HfO2 (space group P42/nmc), +1.5% biaxial strain in the (001) plane by r²SCAN → CBM effective mass 0.75 m_e
ZnSnO2 (space group P4mm, #99) by PBEsol+D3(BJ) (remark: doubtful) → CBM effective mass 0.32 m_e
AgLi3H8N4 (space group I-4, #82) by PBEsol → CBM effective mass 0.51 m_e
Ag2PbSnSe4 (space group I-4, #82) by PBE → CBM effective mass 0.41 m_e
ordered Mg0.5Zn0.25Hg0.25S0.25Te0.75 (space group Pmm2, #25), +0.5% (001) biaxial strain by r²SCAN → CBM effective mass 0.15 m_e
InS, sheet by LDA → CBM effective mass 0.23 m_e
LaHf2TaO8 (space group I-4, #82) by PBE (remark: doubtful) → CBM effective mass 1.57 m_e
Li2PtH4 (space group I4/mmm, #139) by PBEsol → CBM effective mass 0.35 m_e
otavite (CdCO3) (space group R-3c) by RPBE → CBM effective mass 0.58 m_e
magnesium germanium nitride (space group R3m, #160) by PBE → CBM effective mass 0.15 m_e
MgZn4O5 (space group Cm), +2% biaxial strain in the (100) plane, other dimensions held by PBE → CBM effective mass 0.18 m_e
cubic CaTiO3 (space group Pm-3m) by PBE → CBM effective mass 0.55 m_e
rock-salt silver bromide by optB88-vdW → CBM effective mass 0.20 m_e; vs measured: electron mass = 0.29 m_e (polaron)
Sn3SSe5 (space group P3m1, #156) by PBE → CBM effective mass 0.27 m_e
Ba2ZrTiO6 (space group Amm2) by PBE → CBM effective mass 0.75 m_e
SnGe3S4 (space group Pm), on the lattice of SnGe3Se4 by r²SCAN → CBM effective mass 0.35 m_e
Tl2PbSnF6 (space group P4/mmm) by mBJ (remark: doubtful) → CBM effective mass 0.57 m_e
RuO4 (space group P-43n), at 0.5 GPa by r2SCAN+rVV10 → CBM effective mass 2.11 m_e
SiTeO4 (space group Cmmm) by rSCAN → CBM effective mass 0.95 m_e
KLaHfTiO6 (space group F-43m), at 12 GPa by r²SCAN (remark: doubtful) → CBM effective mass 0.62 m_e
Sc2InGaN4 (space group Pmm2) by PBE → CBM effective mass 0.45 m_e
SnSSe (space group Cc, #9), under uniaxial strain of +1.6% in the [010] direction by GLLB-SC → CBM effective mass 0.36 m_e
ScPb2TaO6 (space group Pmm2) by r²SCAN → CBM effective mass 0.34 m_e
niobium oxide arsenate (space group P4/nmm, #129), under uniaxial strain of +2% in the [110] direction by PBE → CBM effective mass 0.49 m_e
ordered Cs0.5Li0.5PbCl3 (space group P4/mmm, #123), pressure: 1.5 GPa by LDA → CBM effective mass 0.41 m_e
Sn2ScTaO6 (space group Fm-3m, #225), pressure: 5 GPa by PBEsol → CBM effective mass 0.24 m_e
HgSiO3 (space group R32, #155) by r²SCAN → CBM effective mass 0.20 m_e
ilmenite CdSnO3 (space group R-3), -1.5% biaxial strain in the (0001) plane, other dimensions held by PBEsol+D3 → CBM effective mass 0.16 m_e
21R-SiC (space group R3m), +0.8% biaxial strain in the (0001) plane by GFN1-xTB (tight binding) → CBM effective mass 0.58 m_e; vs measured: unstrained SiC (phase not stated): electron mass = 0.6 m_e (mean value)
PbGe3SSe3 (space group Pm) by PBEsol → CBM effective mass 0.31 m_e
WCrO6 (space group Pm, #6) by PBE+D3(BJ) (remark: doubtful) → CBM effective mass 1.49 m_e
ScTlSeTe (space group R3m, #160) by PBE (remark: doubtful) → CBM effective mass 0.98 m_e